Simulation summary

non-crystalline In–Ga–Zn oxide with [In]:[Ga]:[Zn] = 1:4:1, metal with a share of the trapped electrons at an O vacancy (charge 0) by r2SCAN (remark: such values missed their lab check; a learned potential made the glass; some sites include a lasting rearrangement of the glass) → gallium-71 quadrupolar coupling magnitude C_Q averaged across 13 sites where the atom is gallium 18.8 MHz, lowest gallium-71 quadrupolar coupling magnitude C_Q across 13 sites where the atom is gallium 8.8 MHz, maximum magnitude of C_Q(⁷¹Ga) over 13 such Ga sites 32.0 MHz, 1σ scatter in the magnitude of C_Q(⁷¹Ga) over 13 sites occupied by Ga 7.6 MHz, size of the quadrupole coupling C_Q of ⁷¹Ga (mean over the 9 sites where it's bonded to 3 O) 21.3 MHz, size of the quadrupole coupling C_Q of ⁷¹Ga (mean over the 4 sites where it's bonded to 4 O) 13.1 MHz
Al3Zr in I4/mmm, Al on Zr's site paired with one Zr vacancy, D023 structure by PBEsol (remark: not checked against measurements) → binding energy of the complex (Zr vacancy and Al on Zr's site, isolated defects minus complex) 0.08 eV
bare (-111)-oriented monoclinic HfO2 surface, ordered monolayer of the phosphonic acid C2H7O3P (R-PO(OH)2 → RPO3H* + H*, R = ethyl, H* on a surface anion) by rev-vdW-DF2 (remark: not checked against measurements; a small difference, which magnifies errors; at one density or more, a proton has passed between the heads, so the equation gives their average form; at one density or more, protons moved, so the layer isn't quite the equation's product) → reaction energy per additional molecule as coverage goes from 2.29 to 4.58 nm⁻² (negative if favourable) -2.0 eV
clean Si(001)-2×1, with its top layer of Sb, neutral Sn atom on Si's site, 2.36 nm² cell by RPBE//r2SCAN+rVV10 (remark: r2SCAN+rVV10 missed its lab check) → ΔE_seg (L9 → L2), <0 favourable -0.35 eV, segregation energy from the ninth to the third atomic layer (between the dimer rows), negative if favourable -0.28 eV, segregation energy to the 4th atomic layer from the 9th, between the dimer rows (negative = energetically favored) -0.20 eV, ΔE_seg (L9 → L4, sub-dimer-row site), <0 favourable 0.13 eV, ΔE_seg (L9 → L6), <0 favourable -0.01 eV
vacant O site in amorphous In–Ga–Zn oxide (In:Ga:Zn = 1:1:2), 162-atom supercell, sample 5 by HSE06 (remark: a learned potential made the glass; not checked against measurements) → long-range migration barrier from the lowest-energy site, charge state +2 1.27 eV
Ag in place of one Nb atom 2.2 Å below the Nb(110) surface by rev-vdW-DF2 → Δz of Ag from the topmost clean-surface atoms (positive outward) -2.29 Å, Ag displacement from the ideal lattice site 0.04 Å, nearest-neighbor Ag–Nb distance 2.87 Å, Bader charge of the silver atom -0.92 e, max. host atom displacement 0.07 Å
Y-substituted wurtzite Al0.83Sc0.17N (12.5% cation-site substitution), cell and ions relaxed to zero stress, one Al34Sc8Y6N48 SQS cell, single ferroelectric domain by PBEsol (remark: not checked against measurements) → 33 component of the piezoelectric stress tensor e 2.41 C m⁻², 31 component of the piezoelectric stress tensor e -0.77 C m⁻², 15 component of the piezoelectric stress tensor e -0.32 C m⁻², e31,f -2.21 C m⁻²
SiH3Cl adsorbed on Si-terminated NiSi2(111) precovered with 2.6 dmap per nm², 1.54 nm² cell, dmap: 1-dimethylamino-2-propoxide by RPBE//rev-vdW-DF2 (remark: the same calculation in rev-vdW-DF2 missed its lab check on clean surfaces; an adsorbed state may be short-lived) → ΔE_ads (negative for stable adsorption) 0.54 eV
As dangling bond, one As, one Ga and one In backbond, near the Al2O3/In0.5Ga0.5As(001) interface with As-terminated In0.5Ga0.5As, 1.3 Å into the In0.5Ga0.5As from interface 1, the upper As-terminated (001) face of In0.5Ga0.5As against Al2O3, total charge 0, reaction: As-H + HF → As-F + H2 by HISS + transition-state theory with a kT/h prefactor (remark: one path at one site in one model; an end point may not be fully relaxed; more than one step, with one saddle converged; not checked against measurements) → common logarithm of the zero-point-corrected back-reaction rate in s⁻¹ at 125 °C -3.2, common logarithm of the zero-point-corrected back-reaction rate in s⁻¹ at 400 °C 3.6
O at an interstitial site in amorphous In-Ga-Zn oxide (In:Ga:Zn = 4:2:3 at. ratio), at a site where it rests at charge 0 as a peroxide ion, with O bonded to Ga at 1.96 Å, In at 2.19 Å, and O bonded to In at 2.09 Å, Zn at 2.19 Å, In at 2.64 Å, Fermi level at the conduction band minimum, against ½O2 by DD-PBE0 (remark: a learned potential made the glass; not checked against measurements, and a related check on crystals missed; a single hole may be bound too weakly; one site in one model; includes a lasting rearrangement of the glass) → defect formation energy, q = -1 -0.13 eV
near-interfacial V_O defect containing 2 added H atoms, a-SiO2 on a-InGaZnO4, 2.2 Å from interface 1 on the amorphous InGaZnO4 side by HSE06 (remark: one site in one model; the passivant doesn't stay bonded at the defect) → net magnetic moment (spin only) in charge state +3 1 μ_B, peak single-atom spin from Hirshfeld population analysis, on Ga, in the +3 charge state 0.34 μ_B
diamond cubic Si in Fd-3m, Rh on Si's site, charge 0, spin 1/2, about C3v symmetry, nucleus: Si with 1 Rh at 2.30 Å and 3 Si at 2.35 to 2.39 Å, 3.9 Å from the atom with the most spin, mean of 3 alike by HSE06 (remark: sensitive to the k-mesh) → N↑ − N↓ in the atom's Voronoi cell 0.041 electrons, PAW-sphere p spin population of the atom 0.004 electrons, integrated d spin density inside the atomic PAW sphere 0.005 electrons
non-crystalline In2O3, O atom (neighbours In at 2.07 Å (which has 4 O), In at 2.11 Å (5 O), In at 2.16 Å (6 O); 2.58 Å from the defect) at an O vacancy (charge 0; the missing O was bonded to 3 In; nearest metals In at 1.7 Å, In at 2.1 Å, In at 2.3 Å, In at 3.3 Å and In at 4.0 Å) by LAK with a full core hole on r2SCAN geometries (remark: such values missed their lab check; a learned potential made the glass; the structure isn't a minimum in HSE06; it may ionize in a larger cell) → shift in the O K-edge absorption threshold with respect to the same atom without the defect -0.13 eV, O K-edge absorption centroid shift relative to the same atom without the defect -0.18 eV
CHNH2 on the (110) surface of molybdenum by r2SCAN+rVV10//rev-vdW-DF2 (remark: the same calculation in rev-vdW-DF2 missed its lab check) → E_form (ref. CH4(g), NH3(g), H2(g)) 0.32 eV
gas-phase reaction Pt(iPr-fmd)2 → Pt(iPr-fmd) + iPr-fmd, iPr-fmd: N,N'-diisopropylformamidinato by a collision-limit estimate on PBE0-D3(BJ) (remark: not checked against measurements) → upper limit of log10 k∞ (k∞ in s⁻¹) at 200 °C -26.6, upper limit of log10 k∞ (k∞ in s⁻¹) at 300 °C -18.1, upper limit of log10 k∞ (k∞ in s⁻¹) at 400 °C -12.1
gas-phase reaction WF5(NiPr2) → WF5 + NiPr2 by a collision-limit estimate on CCSD(T)//PBE0-D3(BJ) (remark: not checked against measurements) → upper limit of log10 k∞ (k∞ in s⁻¹) at 200 °C -13.1, upper limit of log10 k∞ (k∞ in s⁻¹) at 300 °C -7.2, upper limit of log10 k∞ (k∞ in s⁻¹) at 400 °C -3.0
gaseous SnH3(SiMe3), name: trihydrido(trimethylsilyl)tin by CCSD(T)//ωB97X-D3(BJ) (remark: not checked against measurements) → vertical IP 9.22 eV, adiabatic ionization potential 8.29 eV
gaseous PtCl2(CO) by ωB97X-D3(BJ) → permanent electric dipole moment (μ) 1.05 D
α-cristobalite SiO2(101) with 4.9 single silanols per nm², reaction O-SiMe3* + SiH(NMe2)3 → O-SiH(NMe2)2* + SiMe3(NMe2) (inhibitor's displacement; following O-H* + SiMe3(NMe2) → O-SiMe3* + HNMe2; the grafted Si is bonded to one O of the surface), 1.63 nm² cell by rev-vdW-DF2//r2SCAN+rVV10 (remark: not checked against measurements; a higher saddle may lie on the way) → barrier height referenced to the adsorbed state 2.52 eV, transition-state energy relative to the separated reactants 1.61 eV, energy barrier of the reverse surface reaction, from adsorbed products 2.05 eV, energetic span δE, max(E_j − E_i) with state j after state i, desorption included 2.52 eV
Hf0.5Zr0.5O2:(La,Ta) in the polar Pca2₁ phase, on 12.5% and 12.5% of cation sites respectively, zero stress, one Hf12Zr12La4Ta4O64 special quasirandom structure (SQS) by r2SCAN+rVV10 (remark: not checked against measurements; the polar phase is strongly distorted; uncertain, as one strain is very soft) → B_H 144 GPa, Hill-averaged shear modulus 62 GPa
single germanium vacancy near the boundary between SiO2 and (001) Si0.75Ge0.25 pseudomorphically strained to silicon, Si0.75Ge0.25 side of interface 1, d = 6.3 Å, NN = 1 Ge + 3 Si by r2SCAN (remark: one site in one model; the same calculation in HSE06 missed its lab check) → (0/-1) charge transition level above the VBM of Si0.75Ge0.25 0.18 eV
gaseous CHF2I, name: difluoroiodomethane by binary-encounter-Bethe (BEB) theory on Hartree-Fock orbitals with an ωB97M-V threshold (remark: not checked against measurements) → peak value of the total electron ionisation cross-section Q_ion 8.55 Å², electron impact energy at maximum σ_ion 76 eV
pristine RuAl(110), surface Ru atom (bonded to 6 Al and 4 Ru, and to 2 Cl of the adsorbate; 0.2 Å above the adsorbate-free surface's top heavy atom) beside reacted SOCl2 (split into OS (on Al and Ru) and 2 × Cl (on Al and Ru)), surface coverage 1.00 nm⁻² by r2SCAN+rVV10 (remark: other products may be lower) → distance from Ru to its nearest bonded Al neighbour 2.59 Å, max. Ru-Al bond distance 2.71 Å, minimum bond distance r_min(Ru–Ru) 2.93 Å, largest bond length d(Ru–Ru) 3.11 Å, minimum substrate–adsorbate bond length d(Ru–Cl) 2.50 Å, longest Ru–Cl(ads) bond length 2.52 Å
aluminum in Fm-3m, cubic, isolated [111] nanowire with a diameter of 0.75 nm, made, 19 atoms per unit cell by PBEsol on rescaled r2SCAN geometries (remark: this method missed its lab check on elements' work functions) → WF 4.14 eV
single Na adatom on a free-standing pristine 1T-PtS2 monolayer by r2SCAN+rVV10 (remark: not checked against measurements) → penetration barrier through the sheet from the landing site 4.88 eV
bare TiN(100), reaction RuCp2 → C10H9Ru* + H* (by C-H scission, on the surface's metal atoms; RuCp2 = bis(cyclopentadienyl)ruthenium) at a full inhibitor layer of pyridine (bound by pyridine → C5H4N* + ½ H2; 4.5 per nm²), less one molecule per cell,, 1.78 nm² cell by rev-vdW-DF2//r2SCAN+rVV10 (remark: not checked against measurements; a higher saddle may lie on the way; from a constrained structure, not a true saddle; other bonds change too; the inhibitors move aside, over an unknown barrier) → transition-state energy relative to the separated reactants 2.99 eV, surface reaction barrier starting from the adsorbed state 3.50 eV, ΔE_TS, inhibited minus uninhibited surface, each at its best site 2.16 eV
vacancy of Zr in free-standing monolayer ZrNCl (β) by r2SCAN+rVV10 (remark: not checked against measurements) → neutral formation energy referenced to hcp Zr 10.77 eV
process WH5(g) + e⁻ → WH4(g) + H⁺(g) + 2e⁻ by r2SCAN-D4//ωB97X-D3(BJ) (remark: not checked against measurements) → 0 K thermochemical threshold energy 15.94 eV
non-crystalline InGaZnO4, In atom (bonded to 4 O and 1 H; to 5 O without the defect; 1.96 Å from the defect) at interstitial H (charge -1; as H on metal; nearest metals Zn at 1.6 Å, In at 2.0 Å, Zn at 2.5 Å, Zn at 2.5 Å and Ga at 3.0 Å) by r2SCAN (remark: such values missed their lab check, which had only other elements; a learned potential made the glass; usually not the lowest form at this charge) → C_Q(¹¹⁵In) 261 MHz, electric field gradient asymmetry parameter 0.30
4H-SiC in P63mc, Cr on Si's site, 4H polytype, charge +1, spin 1/2, on the hexagonal site of Si, about C1 symmetry, nucleus: Si with 4 C at 1.87 to 1.91 Å, 3.1 Å from the atom with the most spin, the lower in isotropic coupling's size of 2 such by HSE06 → N↑ − N↓ in the atom's Voronoi cell 0.004 electrons, PAW-sphere s spin population of the atom 0.001 electrons, PAW-sphere p spin population of the atom 0.003 electrons, integrated d spin density inside the atomic PAW sphere -0.001 electrons
the gas-phase dissociative electron attachment e⁻ + La(iPrCp)2 → La(iPrCp) + iPrCp⁻ by ωB97M-V//ωB97X-D3(BJ) (remark: not checked against measurements; a ground state's spin is unsure; spin-contaminated) → 0 K thermochemical threshold energy 2.57 eV
monoclinic gallium oxide, Cr substitutional on Ga, Ga site, CN = 4 (O), d_avg = 1.84 Å, M = 0 μB (q = +3), 1 μB (q = +2) by DD-r2SCAN (remark: such values missed their lab check) → vertical transition energy for radiative electron capture, initial charge state +3 3.60 eV